Calculated properties

GGA-PBEsol run on Hf2VN3 (hafnium vanadium nitride) (P2/m), -1.2% isotropic strain within the (001) plane finished: net magnetic moment μ = 0.2 μB per atom
revPBE run on Nb2WVO8 (C2/m), +0.8% biaxial strain in the (100) plane (remark: not the ground state) finished: net magnetic moment μ = 0.2 μB per atom
GGA-PBEsol run on MnCuTe2 (manganese copper telluride) (P-3m1) finished: net magnetic moment μ = 1.0 μB per atom
LAK run on CoCu (Pmm2), +1.5% biaxial strain in the (001) plane finished: net magnetic moment μ = 0.9 μB per atom